DFT results

- RbNb2O6 in #227: LDA V/N 16 A^3/atom
- Al4HfZrC5 in #160: MACE-MPA-0 (machine-learned potential) V/N 12 A^3/atom
- Mo8Se3Te in #156: r2SCAN+D3(BJ) V/N 17 A^3/atom
- Ge2SnSiO8 in #71: rigid-ion Morse (force field) V/N 10 A^3/atom